Computed values

compound & case & functional & remark & pseudocubic short-axis length [Å] & b_pc (a_pc ≤ b_pc ≤ c_pc) [Å] & length of the longest pseudocubic cell edge [Å] \\
\hline
tetragonal (P42/nmc) Hf0.5Zr0.5O2 with Ti on 18.8% of the cation sites & stress-free, one quasi-random Hf13Zr13Ti6O64 cell & PBEsol & not checked against measurements; the tetragonal cell is distorted, and is tetragonal only on average & 5.025 & 5.027 & 5.225 \\